{"formula": "paolovite (Pd₂Sn)", "case": "W_Sn, sublattice concentration 1/8", "xc": "HSE06", "substitution energy [eV]": 3.63}
{"formula": "orthorhombic Co₂Si", "sg": "Pnma", "case": "Pt_Co (site 1 of 2), sublattice concentration 1/16", "xc": "MACE-MPA-0 (machine-learned potential)", "substitution energy [eV]": 0.05}
{"formula": "tetragonal Sr₃SiO₅", "sg": "P4/ncc", "case": "Se_O (5-fold site), sublattice concentration 1/20", "xc": "SCAN+rVV10", "remark": "doubtful: it includes the strain energy of another functional's geometry", "substitution energy [eV]": 3.53}
{"formula": "tetragonal Pd₃NiSe₄", "sg": "P4₂/m", "case": "Sb_Pd (site 1 of 2), sublattice concentration 1/12", "xc": "HSE06", "remark": "doubtful: it includes the strain energy of another functional's geometry", "substitution energy [eV]": 1.40}
{"formula": "Ga2AlN3", "sg": "Pm", "case": "Mg substituting for Al (site 2 of 2), 1 in 8", "xc": "LDA", "remark": "doubtful: it includes the strain energy of another functional's geometry", "substitution energy [eV]": 3.26}
{"formula": "monoclinic HfTiSe₃Te", "sg": "P2₁/m", "case": "In_Ti, sublattice concentration 1/4", "xc": "PET-OMAD-S (machine-learned potential)", "remark": "doubtful: it includes the strain energy of another functional's geometry", "substitution energy [eV]": 2.61}
{"formula": "Sr2Pt4Al3Si", "sg": "C222", "case": "Ni substituting for Al (4-fold site), 1 in 9", "xc": "PET-OMat-S (machine-learned potential)", "substitution energy [eV]": 1.06}
{"formula": "orthorhombic La₂Rh₄NiAs₃", "sg": "C222", "case": "Au_Rh (site 2 of 3), sublattice concentration 1/12", "xc": "r2SCAN", "substitution energy [eV]": 1.30}
{"formula": "cubic Ca₂HgSn", "sg": "Fm3̄m", "case": "Ag_Hg, sublattice concentration 1/8", "xc": "r2SCAN", "substitution energy [eV]": 0.52}
{"formula": "A-site-ordered perovskite LaRu₄Cu₃O₁₂", "case": "F_O, sublattice concentration 1/24", "xc": "SevenNet-l3i5 (machine-learned potential)", "substitution energy [eV]": -0.60}
{"formula": "monoclinic Sc₈As₄S₃", "sg": "C2/m", "case": "Ti_Sc (next to 2 As and 3 S), sublattice concentration 1/16", "xc": "r²SCAN+rVV10", "substitution energy [eV]": 1.46}
{"formula": "rhombohedral Pb₂AlTaO₆", "sg": "R3̄", "case": "Si_Al, sublattice concentration 1/4", "xc": "r2SCAN", "substitution energy [eV]": 3.54}